compound & symmetry & system & theory & remark & result & measured \\
\hline
PtSTe & P-6m2 & - & PBE+D3(BJ) & - & cell volume per atom 20.5 Å³/atom & - \\
MgCdZn$_2$O$_4$ & Amm2 & -0.8% uniaxial strain along [010] & DFT (PBEsol) & - & first-shell Cd bond distance (max.) 2.224 Å; average transverse strain 0.237 % & - \\
BST50 & Cm & +3% biaxial strain in the (001) plane & PBE0 & - & theoretical energy band gap 4.56 eV & Ba0.5Sr0.5TiO3 (alloy, Pm-3m): optical gap 3.96 eV (film) \\
ZrTiGe$_2$Si$_2$ & F222 & - & PET-OMat-S (machine-learned potential) & without LO-TO splitting & highest phonon wavenumber at q = 0 (without LO–TO splitting) 306 cm^-1 & - \\
BaCaTiNbO6 & P4mm & at 10 GPa & DFT (PBE) & - & density of states at the Fermi level 0.201 states/eV per atom & - \\
Li$_3$AgAuCl$_5$ & Imm2 & - & vdW-DF2 & - & theoretical E$_g$^dir 1.759 eV & - \\
HfSSe & - & atomically thin sheet & HSE06@PBE & - & theoretical energy band gap 1.68 eV & - \\
ordered Zr$_{0.5}$Ti$_{0.5}$Ge & Pmmn & at 9 GPa & DFT (PBEsol) & - & cell parameter a 3.714 Å; unit-cell parameter b 7.380 Å; lattice constant c 4.698 Å; theoretical density 7.334 g/cm³; mean nearest-neighbour (NN) spacing 2.606 Å; smallest first-neighbour distance of germanium 2.576 Å & - \\